Calculated properties

1. AlNi [Pm-3m], free-standing (110) slab, 0.61 nm thick,, slab of 3 atomic layers, ordered N adlayer (8.6 atoms/nm²) on the top surface, 300 K, transport along [001]: RPBE on rescaled r2SCAN geometries (remark: not checked against measurements) ballistic conductance per width G/W at -0.2 eV relative to the Fermi level 5.06 G₀/nm, ballistic conductance per width G/W at -0.1 eV relative to the Fermi level 4.52 G₀/nm, ballistic conductance per width G/W at +0.1 eV relative to the Fermi level 6.36 G₀/nm, ballistic conductance per width G/W at +0.2 eV relative to the Fermi level 6.21 G₀/nm